Simulation summary

Within TASK, an As vacancy near the interface of Al2O3 on cation-terminated In0.5Ga0.5As(001) (4.8 Å into the In0.5Ga0.5As from interface 2, the lower cation-terminated (001) face of In0.5Ga0.5As against Al2O3, at a site bonded to 2 Ga + 2 In) (remark: one site in one model; shallow levels aren't counted) is found to have a stable defect charge at E_F − E_V = 0, with E_V that of In0.5Ga0.5As of 1 e and a q (E_F at In0.5Ga0.5As CBM) of -1 e.